Calculated properties

- Sr2PtAl7 in P-4m2: r²SCAN mean Bader charge on strontium atoms 1.32 e, mean Bader charge on platinum atoms -2.58 e, mean Bader charge on aluminum atoms -0.01 e
- PuOBr2 in Immm: HSE calculated E_gap 2.1 eV
- Y2NiAuGa4 in Amm2: r²SCAN first-neighbor distance r(Ga–Ga) 2.47 Å, shortest Ni–Ga bond length 2.53 Å, shortest Au–Ga bond length 2.67 Å, shortest Y–Ni bond length 2.89 Å, shortest Y–Au bond length 2.93 Å
- CsVO(PO4) in P212121: r²SCAN+U volume magnetization μ0M 0.084 T